When an isolated pair of neutral B and Rh atoms (lowest electronic state found, relative to the separate atoms) is calculated with scalar-relativistic CCSD(T) (remark: not checked against measurements), the interaction energy (0.4 Å apart) is 884.6 eV, the interaction energy (0.45 Å apart) is 637.8 eV, the interaction energy (0.5 Å apart) is 471.8 eV, the interaction energy (0.6 Å apart) is 270.7 eV, the interaction energy (0.7 Å apart) is 158.1 eV and the interaction energy (0.8 Å apart) is 90.48 eV.
We ran scalar-relativistic ωB97M-V on an isolated neutral Ne–Au atom pair (lowest potential curve found, separated-atom asymptote set to zero) (remark: not checked against measurements) and found that its interaction energy (0.6 Å apart) is 660.3 eV, its interaction energy (0.7 Å apart) is 385.9 eV, its interaction energy (0.8 Å apart) is 235.5 eV, its interaction energy (0.9 Å apart) is 147.4 eV, its interaction energy (1 Å apart) is 93.46 eV and its interaction energy (1.1 Å apart) is 59.92 eV.
When an isolated neutral Be–Kr atom pair (lowest potential curve found, separated-atom asymptote set to zero) is calculated with scalar-relativistic LDA (remark: not checked against measurements), the interaction energy (0.1 Å apart) is 10002.9 eV, the interaction energy (0.125 Å apart) is 6926.1 eV, the interaction energy (0.15 Å apart) is 5006.0 eV, the interaction energy (0.2 Å apart) is 2870.1 eV, the interaction energy (0.25 Å apart) is 1821.3 eV and the interaction energy (0.3 Å apart) is 1249.1 eV.
When an isolated neutral Zn–Bi atom pair (lowest potential curve found, separated-atom asymptote set to zero) is calculated with scalar-relativistic ωB97M-V (remark: not checked against measurements), the interaction energy (0.35 Å apart) is 8671.1 eV, the interaction energy (0.4 Å apart) is 5976.1 eV, the interaction energy (0.45 Å apart) is 4235.2 eV, the interaction energy (0.5 Å apart) is 3033.9 eV, the interaction energy (0.6 Å apart) is 1604.6 eV and the interaction energy (0.7 Å apart) is 909.9 eV.
We ran scalar-relativistic MP2 on an isolated neutral K–Te atom pair (lowest potential curve found, separated-atom asymptote set to zero) (remark: not checked against measurements) and found that its interaction energy (0.6 Å apart) is 1020.9 eV, its interaction energy (0.7 Å apart) is 609.3 eV, its interaction energy (0.8 Å apart) is 386.4 eV, its interaction energy (0.9 Å apart) is 257.5 eV, its interaction energy (1 Å apart) is 176.4 eV and its interaction energy (1.1 Å apart) is 122.3 eV.
When an isolated neutral Sr–Sb atom pair (lowest potential curve found, separated-atom asymptote set to zero) is calculated with scalar-relativistic LDA (remark: not checked against measurements), the interaction energy (2.2 Å apart) is 1.117 eV, the interaction energy (2.4 Å apart) is -0.428 eV, the interaction energy (2.6 Å apart) is -1.334 eV and the interaction energy (2.8 Å apart) is -1.708 eV.
We ran scalar-relativistic CCSD(T) on an isolated neutral C–S atom pair (lowest potential curve found, separated-atom asymptote set to zero) (remark: not checked against measurements) and found that its interaction energy (0.07 Å apart) is 12351.0 eV, its interaction energy (0.1 Å apart) is 7318.5 eV, its interaction energy (0.125 Å apart) is 5148.4 eV, its interaction energy (0.2 Å apart) is 2319.9 eV, its interaction energy (0.25 Å apart) is 1512.0 eV and its interaction energy (0.3 Å apart) is 1018.0 eV.
When an isolated neutral Ge–Rb atom pair (lowest potential curve found, separated-atom asymptote set to zero) is calculated with scalar-relativistic PBE0 (remark: not checked against measurements), the interaction energy (2.2 Å apart) is 1.503 eV, the interaction energy (2.4 Å apart) is 0.020 eV and the interaction energy (2.6 Å apart) is -0.844 eV.
We ran scalar-relativistic ωB97M-V on an isolated pair of neutral Al and Hg atoms (lowest electronic state found, relative to the separate atoms) (remark: not checked against measurements) and found that its interaction energy (1.2 Å apart) is 54.72 eV, its interaction energy (1.3 Å apart) is 36.06 eV, its interaction energy (1.4 Å apart) is 24.02 eV, its interaction energy (1.5 Å apart) is 16.07 eV, its interaction energy (1.6 Å apart) is 10.74 eV and its interaction energy (1.8 Å apart) is 4.665 eV.
When an isolated neutral Na–I atom pair (lowest potential curve found, separated-atom asymptote set to zero) is calculated with scalar-relativistic MP2 (remark: not checked against measurements), the interaction energy (0.2 Å apart) is 10340.3 eV, the interaction energy (0.25 Å apart) is 6376.6 eV, the interaction energy (0.3 Å apart) is 4239.1 eV, the interaction energy (0.35 Å apart) is 2960.7 eV, the interaction energy (0.4 Å apart) is 2105.9 eV and the interaction energy (0.5 Å apart) is 1125.0 eV.
We ran scalar-relativistic PBE0 on an isolated neutral Ag–Tl atom pair (lowest potential curve found, separated-atom asymptote set to zero) (remark: not checked against measurements; lacks spin-orbit coupling, which matters here) and found that its interaction energy (2 Å apart) is 2.736 eV, its interaction energy (2.2 Å apart) is -0.080 eV and its interaction energy (2.4 Å apart) is -1.237 eV.
We ran scalar-relativistic MP2 on an isolated neutral P–Sn atom pair (lowest potential curve found, separated-atom asymptote set to zero) (remark: not checked against measurements) and found that its interaction energy (0.25 Å apart) is 8006.9 eV, its interaction energy (0.3 Å apart) is 5342.6 eV, its interaction energy (0.35 Å apart) is 3699.1 eV, its interaction energy (0.4 Å apart) is 2598.2 eV, its interaction energy (0.45 Å apart) is 1874.7 eV and its interaction energy (0.5 Å apart) is 1388.5 eV.
We ran scalar-relativistic Hartree-Fock on an isolated neutral V–Co atom pair (lowest potential curve found, separated-atom asymptote set to zero) (remark: not checked against measurements) and found that its interaction energy (1.1 Å apart) is 40.08 eV, its interaction energy (1.2 Å apart) is 26.07 eV, its interaction energy (1.3 Å apart) is 18.17 eV, its interaction energy (1.4 Å apart) is 13.58 eV, its interaction energy (1.5 Å apart) is 10.56 eV and its interaction energy (1.6 Å apart) is 8.113 eV.
We ran scalar-relativistic r2SCAN on an isolated neutral Ti–Cd atom pair (lowest potential curve found, separated-atom asymptote set to zero) (remark: not checked against measurements; r2SCAN's free Ti atom has a configuration that isn't the lowest in CCSD(T)) and found that its interaction energy (1.6 Å apart) is 13.23 eV, its interaction energy (1.8 Å apart) is 6.067 eV, its interaction energy (2 Å apart) is 2.579 eV, its interaction energy (2.2 Å apart) is 0.844 eV, its interaction energy (2.4 Å apart) is 0.008 eV and its interaction energy (2.6 Å apart) is -0.356 eV.
When an isolated neutral O–Hg atom pair (lowest potential curve found, separated-atom asymptote set to zero) is calculated with scalar-relativistic r2SCAN (remark: not checked against measurements), the interaction energy (0.2 Å apart) is 10009.8 eV, the interaction energy (0.25 Å apart) is 6206.8 eV, the interaction energy (0.3 Å apart) is 4013.8 eV, the interaction energy (0.35 Å apart) is 2694.0 eV, the interaction energy (0.4 Å apart) is 1880.4 eV and the interaction energy (0.45 Å apart) is 1352.1 eV.
When an isolated neutral Fe–Xe atom pair (lowest potential curve found, separated-atom asymptote set to zero) is calculated with scalar-relativistic CCSD(T) (remark: not checked against measurements), the interaction energy (0.5 Å apart) is 2116.8 eV, the interaction energy (0.6 Å apart) is 1141.9 eV, the interaction energy (0.7 Å apart) is 670.8 eV, the interaction energy (0.8 Å apart) is 419.3 eV, the interaction energy (0.9 Å apart) is 265.6 eV and the interaction energy (1 Å apart) is 166.5 eV.
When an isolated neutral N–V atom pair (lowest potential curve found, separated-atom asymptote set to zero) is calculated with scalar-relativistic r2SCAN (remark: not checked against measurements), the interaction energy (0.35 Å apart) is 981.4 eV, the interaction energy (0.4 Å apart) is 710.0 eV, the interaction energy (0.45 Å apart) is 524.5 eV, the interaction energy (0.5 Å apart) is 386.9 eV and the interaction energy (0.6 Å apart) is 207.9 eV.
When an isolated neutral Mn–Os atom pair (lowest potential curve found, separated-atom asymptote set to zero) is calculated with scalar-relativistic ωB97M-V (remark: not checked against measurements; lacks spin-orbit coupling, which matters here), the interaction energy (1 Å apart) is 132.2 eV, the interaction energy (1.1 Å apart) is 77.71 eV, the interaction energy (1.2 Å apart) is 45.04 eV, the interaction energy (1.3 Å apart) is 25.67 eV, the interaction energy (1.4 Å apart) is 14.43 eV and the interaction energy (1.5 Å apart) is 8.091 eV.
We ran scalar-relativistic MP2 on an isolated neutral Si–Hg atom pair (lowest potential curve found, separated-atom asymptote set to zero) (remark: not checked against measurements) and found that its interaction energy (1.1 Å apart) is 85.26 eV, its interaction energy (1.2 Å apart) is 54.73 eV, its interaction energy (1.3 Å apart) is 35.49 eV, its interaction energy (1.4 Å apart) is 23.08 eV, its interaction energy (1.5 Å apart) is 14.94 eV and its interaction energy (1.6 Å apart) is 9.536 eV.
When an isolated pair of neutral Ca and Te atoms (lowest electronic state found, relative to the separate atoms) is calculated with scalar-relativistic Hartree-Fock (remark: not checked against measurements), the interaction energy (0.25 Å apart) is 10692.4 eV, the interaction energy (0.3 Å apart) is 6985.8 eV, the interaction energy (0.35 Å apart) is 4714.9 eV, the interaction energy (0.4 Å apart) is 3317.4 eV, the interaction energy (0.45 Å apart) is 2417.9 eV and the interaction energy (0.5 Å apart) is 1815.9 eV.
We ran scalar-relativistic Hartree-Fock on a pair of neutral Li atoms in vacuum (lowest potential curve found, separated-atom asymptote set to zero) (remark: not checked against measurements) and found that its interaction energy (0.05 Å apart) is 2026.2 eV, its interaction energy (0.07 Å apart) is 1319.4 eV, its interaction energy (0.1 Å apart) is 814.0 eV, its interaction energy (0.125 Å apart) is 592.8 eV, its interaction energy (0.15 Å apart) is 454.2 eV and its interaction energy (0.2 Å apart) is 293.7 eV.
We ran scalar-relativistic Hartree-Fock on an isolated neutral He–Xe atom pair (lowest potential curve found, separated-atom asymptote set to zero) (remark: the same calculation in r2SCAN missed its lab check on noble gases' repulsion below 80 eV) and found that its interaction energy (1.4 Å apart) is 10.70 eV, its interaction energy (1.5 Å apart) is 8.103 eV, its interaction energy (1.6 Å apart) is 6.103 eV, its interaction energy (1.8 Å apart) is 3.399 eV, its interaction energy (2 Å apart) is 1.851 eV and its interaction energy (2.2 Å apart) is 0.990 eV.
When an isolated neutral He–Cu atom pair (lowest potential curve found, separated-atom asymptote set to zero) is calculated with scalar-relativistic ωB97M-V (remark: not checked against measurements), the interaction energy (0.25 Å apart) is 774.2 eV, the interaction energy (0.3 Å apart) is 497.8 eV, the interaction energy (0.35 Å apart) is 333.4 eV, the interaction energy (0.4 Å apart) is 231.7 eV, the interaction energy (0.45 Å apart) is 166.5 eV and the interaction energy (0.5 Å apart) is 122.9 eV.
We ran scalar-relativistic LDA on an isolated neutral Na–Xe atom pair (lowest potential curve found, separated-atom asymptote set to zero) (remark: not checked against measurements) and found that its interaction energy (0.2 Å apart) is 10438.7 eV, its interaction energy (0.25 Å apart) is 6434.9 eV, its interaction energy (0.3 Å apart) is 4279.9 eV, its interaction energy (0.4 Å apart) is 2116.9 eV, its interaction energy (0.45 Å apart) is 1531.0 eV and its interaction energy (0.5 Å apart) is 1135.3 eV.